Computed values

Formula, Case, Theory, Remark, Result
gas-phase reaction Hf(OtBu)4 + HF → HfF(OtBu)3 + tBuOH, -, ωB97M(2)//PBE0-D3(BJ), not checked against measurements, ΔH_rxn at 298 K -38.0 kJ/mol
gas-phase reaction Ru(thd)2(CO)2 + H2 → RuH(thd)(CO)2 + Hthd, "thd: 2,2,6,6-tetramethyl-3,5-heptanedionato", r²SCAN-D4//PBE0-D3(BJ), not checked against measurements, ΔH_rxn at 298 K 72.4 kJ/mol
gas-phase abstraction Ru(cymene)(chd) + H → Ru(cyclo[C(CH(CH2)(CH3))CHCHC(CH3)CHCH])(chd) + H2, "chd: 1,3-cyclohexadiene, cymene: p-cymene", PW6B95-D3(BJ)//ωB97X-D3(BJ), the same calculation in ωB97M-V missed its lab check on transition metals' reaction enthalpies, Δ_rH(298 K) -11.1 kJ/mol
gas-phase reaction Pt(MeCp)Me3 + H2O → PtMe3(OH) + MeCpH, -, r²SCAN-D4//PBE0-D3(BJ), not checked against measurements; a structure keeps a stray imaginary mode, ΔH_rxn at 298 K 142.0 kJ/mol
protonolysis reaction MoO2Br2(g) + HCl(g) → MoO2BrCl(g) + HBr(g), -, PW6B95-D3(BJ)//ωB97X-D3(BJ), the same calculation in ωB97M-V missed its lab check on transition metals' reaction enthalpies, Δ_rH(298 K) 5.8 kJ/mol
protonolysis reaction Ga(C2H5)3(g) + N2H4(g) → Ga(NH2NH)(C2H5)2(g) + C2H6(g), -, ωB97M-V//ωB97X-D3(BJ), -, "Δ_rH(298 K) -69.4 kJ/mol; Δ_rG(100 °C, 1 bar) -65.4 kJ/mol; Δ_rG(200 °C, 1 bar) -64.8 kJ/mol; Δ_rG(300 °C, 1 bar) -64.2 kJ/mol; Δ_rG(400 °C, 1 bar) -63.6 kJ/mol"
gas-phase reaction Al(N(CH3)2)2(hfac) → Al(CH3NCH2)(hfac) + HN(CH3)2, hfac: hexafluoroacetylacetonate, r²SCAN-D4//PBE0-D3(BJ), not checked against measurements, Δ_rH(298 K) 287.7 kJ/mol
the gas-phase reaction Al(dmap)(CH3)2 → Al(dmap)(CH3) + CH3, dmap: 1-dimethylamino-2-propoxide, r²SCAN-D4//PBE0-D3(BJ), not checked against measurements, Δ_rH(298 K) 335.6 kJ/mol